Calculated properties

| crystal | system | theory | remark | shortest bond from adsorbate O to surface Nb [Å] | largest change in C-O bond length on adsorption [Å] | largest change in O-H bond length on adsorption [Å] |
|---|---|---|---|---|---|---|
| EtOH adsorbed on bare Nb(110) | coverage 0.81 per nm², intact | r2SCAN+rVV10 | at best metastable, as a reacted form is lower in r2SCAN+rVV10 | 2.39 | 0.050 | 0.015 |